SevenNet-0 (machine-learned potential) run on CaRh₂TlSn (I4mm), P = 5 GPa (remark: doubtful: it relaxed to a cell whose proportions differ from the given one's by over 8%; without LO-TO splitting) finished: highest optical phonon frequency at Γ = 230 cm-1
SevenNet-0 (machine-learned potential) run on β-BaZrP₂O₈ (remark: without LO-TO splitting) finished: highest optical phonon frequency at Γ = 1142 cm-1
HSE06 run on MoPt (Pmma), +3.6% shear strain between [010] and [001] (remark: without LO-TO splitting) finished: highest optical phonon frequency at Γ = 232 cm-1
SevenNet-0 (machine-learned potential) run on Nb2Ru6B (Fm-3m) (remark: without LO-TO splitting) finished: highest optical phonon frequency at Γ = 445 cm-1